First-principles data

hydroxylated alpha-phase Al2O3 (0001) with 15.3 × 10¹⁴ bridging OH groups per cm², I atom (no bond to the surface; accepting 3 H bonds from O) of reacted HI (split into I (with no bond to the surface) and H (on O)), at a coverage of 0.73/nm²
functional: HSE06 ΔSCF on r2SCAN+rVV10 geometries
remark: its lab check passed, but had no case like this; other products may be lower
core-level I 3d5/2 binding energy (from the vacuum level of the adsorbate-free surface, calibrated to one measured line): 622.61 eV

InGaZnO4 in the amorphous phase, Zn atom (with a share of the trapped electrons; neighbours O at 1.91, 2.04 and 2.12 Å; nearest metal In at 2.48 Å; 2.24 Å from the defect) at interstitial H (charge -1; as a hydroxyl; nearest metals Zn at 2.2 Å, Zn at 2.4 Å, In at 2.8 Å, Ga at 2.9 Å and Zn at 3.1 Å)
functional: HSE06 on r2SCAN geometries
remark: such values missed their lab check; a learned potential made the glass; metals trap two of the electrons, and in HSE06 such forms are almost never as stable as charge +1; includes a lasting rearrangement of the glass; the sign means little, as η is near 1
quadrupole coupling C_Q of ⁶⁷Zn: -24.1 MHz
field-gradient asymmetry η: 0.97

freestanding (111)-oriented HfO2 thin film 5 cation layers thick, cut from the ferroelectric orthorhombic Pca2_1 phase, polar c axis, coverage of 3 NH3 per 45 Å² on each face
functional: r2SCAN+rVV10
remark: not checked against measurements
mean bond length of NH3 bound to 1 cation (at the polarization's positive face): 2.40 Å
mean Bader charge of NH3 bound to 1 cation (at the polarization's positive face): 0.02 e
mean bond length of O bound to 2 cations (at the polarization's positive face): 2.05 Å
mean Bader charge of O bound to 2 cations (at the polarization's positive face): -1.31 e
mean bond length of O bound to 3 cations (at the polarization's positive face): 2.12 Å
mean Bader charge of O bound to 3 cations (at the polarization's positive face): -1.33 e

bare (-111)-oriented monoclinic ZrO2 surface, ordered monolayer of the carboxylic acid C19H38O2 (R-COOH → RCOO* + H*, R = octadecyl, H* on a surface anion), Γ = 4.51 molecules nm⁻², 2/cell
functional: optB88-vdW on rev-vdW-DF2 geometries
remark: this kind of calculation missed its lab check; such changes were mostly too negative
change in work function on coating (the step in the vacuum level, with no band bending): -1.31 eV

single Co adatom on Ta-substituted Ru(0001) (Ta in 1/4 of the top layer)
functional: DFT-PBEsol
remark: the same calculation in r2SCAN+rVV10 missed its lab check on metal adatoms; the added element's arrangement is assumed
adsorption energy from the free atom (negative if bound): -5.088 eV

Si(100)-(2×1)-H with singly H-terminated dimer atoms, reaction Si-H* + Hf(NEt2)4 → Si-Hf(NEt2)3* + HNEt2 (ligand exchange on a hydrogen-ended surface), 1.18 nm² supercell
functional: r2SCAN+rVV10
zero-point correction to the adsorption energy before reaction: 0.00 eV
zero-point correction to the reaction energy (from the separated reactants to the separated products): 0.12 eV

HfCp(NMe2)3 adsorbed on amorphous SiO2 with 4.1 OH per nm², coverage 0.69 per nm², reacted: HfC11H24N3 (with H from the surface, on O)
functional: r2SCAN+rVV10
remark: this method missed its lab check; one small patch, and a learned potential made the glass; the surface is metastable, as it has a lower form; other products may be lower
reactive adsorption energy from the gas (negative if exothermic): -2.60 eV

clean W(110) single-crystal surface, ordered monolayer of the thiol C10H5F17S (R-SH → RS* + ½ H2, R = 1H,1H,2H,2H-perfluorodecyl), Γ = 3.54 molecules nm⁻², 1/cell
functional: rev-vdW-DF2
remark: not checked against measurements
reaction energy per molecule (from the uncoated surface and the gas, negative if favourable): -3.04 eV
reaction energy per area (from the uncoated surface and the gas, negative if favourable): -10.8 eV/nm²
work function of the uncoated surface: 5.07 eV